DFT results

r²SCAN gives orthorhombic Zr₅Cr (Cmmm, #65) a lowest optical phonon frequency at Γ (imaginary shown as negative) of 39.90 cm^-1. GGA-PBEsol gives InAl2GaBAs5 (Cm) (+3% biaxial strain in the (001) plane, other dimensions held) a lowest optical phonon frequency at Γ (imaginary shown as negative) of 54.36 cm^-1. GGA-PBEsol predicts that tetragonal Rh₂AuAl (P4/mmm, #123) has a lowest optical phonon frequency at Γ (imaginary shown as negative) of 64.39 cm^-1. GGA-PBEsol predicts that monoclinic ZrTaWMo (Pm, #6) has a lowest optical phonon frequency at Γ (imaginary shown as negative) of 121.9 cm^-1, an electron-phonon interaction constant lambda of 0.712 and an electron mean free path at 300 K of 4.275 nm. SevenNet-0+D3(BJ) (machine-learned potential) predicts that hexagonal CaZnOTe (P6₃mc, #186) has a lowest optical phonon frequency at Γ (imaginary shown as negative) of 43.66 cm^-1. SOGGA predicts that tetragonal BaTa₂O₆ (P4/mmm, #123) has a lowest optical phonon frequency at Γ (imaginary shown as negative) of 68.41 cm^-1. MACE-MPA-0 (machine-learned potential) gives BaMnGa2Ge (P4/mmm) (-1.2% biaxial strain in the (100) plane) a lowest optical phonon frequency at Γ (imaginary shown as negative) of 56.00 cm^-1. GGA-PBEsol predicts that CoPdAg2In (P3m1) has a lowest optical phonon frequency at Γ (imaginary shown as negative) of 94.46 cm^-1. MEAM (force field) predicts that Nb5Fe (P4/mmm) has a lowest optical phonon frequency at Γ (imaginary shown as negative) of 62.50 cm^-1. r²SCAN gives CuPN2 (I-42d) (+0.8% uniaxial strain along [001]) a lowest optical phonon frequency at Γ (imaginary shown as negative) of 120.6 cm^-1, an isotropic average of the lattice thermal conductivity tensor at 300 K of 16.38 W/m·K, an in-plane (⊥ c) lattice thermal conductivity at 300 K of 15.31 W/m·K, a c-axis κ_lat at 300 K of 18.54 W/m·K and an orientation-averaged phonon thermal conductivity at 300 K for isotopically pure material of 16.45 W/m·K. PET-OMat-S (machine-learned potential) predicts that tetragonal CaLaRh₂ (P4/mmm, #123) has a lowest optical phonon frequency at Γ (imaginary shown as negative) of 75.65 cm^-1. r²SCAN gives trigonal CsNaSeF₆ (P312, #149) (under biaxial strain of -1% in the (0001) plane) a lowest optical phonon frequency at Γ (imaginary shown as negative) of 42.95 cm^-1, a one-third of the trace of the high-frequency dielectric tensor of 2.091, a mean long-wavelength refractive index of 1.446 and a birefringence n_∥ − n_⊥ relative to the optic axis of -0.002.